Crystal & Space group & Theory & Valence-band spin splitting [meV] & Spin-splitting coefficient αVB [eV Å] & Conduction-band spin splitting [meV] & k-linear conduction-band spin-splitting coefficient [eV Å] \\
\hline
OsOF4 & P212121 & r²SCAN + spin-orbit coupling & 14 & 0.07 & 15 & 0.07 \\